{"formula": "FrTl2Cl3", "sg": "I4/mmm, No. 139", "xc": "r2SCAN+rVV10", "energy separation between the two highest valence bands [eV]": 0.29}
{"formula": "CsH2Br3", "sg": "C2/c", "xc": "r2SCAN+rVV10", "energy separation between the two highest valence bands [eV]": 0.08}